Simulation summary

| crystal | system | functional | remark | bond dissociation energy at 0 K [eV] |
|---|---|---|---|---|
| gas-phase dissociation Et2O → CH3CHOCH2CH3 + H | parent molecule: diethyl ether | B2GP-PLYP-D3(BJ)//ωB97X-D3(BJ) | not checked against measurements | 3.92 |
| the gas-phase dissociation PhOMe → OPh + CH3 | parent molecule: anisole | ωB97M-V//ωB97X-D3(BJ) | not checked against measurements | 2.73 |
| gas-phase dissociation GeCl2(SMe2) → GeCl2 + Me2S | - | r²SCAN-D4//ωB97X-D3(BJ) | not checked against measurements | 0.89 |
| MoF2Cl3 + Cl channel of gas-phase MoF2Cl4 dissociation | - | PBE0-D3(BJ)//ωB97X-D3(BJ) | not checked against measurements | 1.47 |
| SiCl + Cl channel of gas-phase SiCl2 dissociation | - | ωB97M-V//ωB97X-D3(BJ) | not checked against measurements | 4.54 |
| SiH2Br + H channel of gas-phase SiH3Br dissociation | - | CCSD(T)//ωB97X-D3(BJ) | not checked against measurements | 3.87 |
| the gas-phase dissociation SnHCl3 → SnHCl2 + Cl | - | PBE0-D3(BJ)//ωB97X-D3(BJ) | not checked against measurements | 3.68 |
| the gas-phase dissociation HfCl4(C2H4) → HfCl3(C2H4) + Cl | - | B2GP-PLYP-D3(BJ)//ωB97X-D3(BJ) | not checked against measurements | 4.20 |